DFT results

## tetragonal Li4ZrS4 in I-42m, No. 121
OFR2 results
remark: doubtful: the cell isn't fully relaxed
ΔH_f: -1.41 eV atom⁻¹